Calculated properties

ordered Zr$_{1.5}$Hf$_{0.5}$N (space group Amm2) | WC (remark: doubtful: it includes the strain energy of another functional's geometry) | formation energy per atom -1.38 eV per atom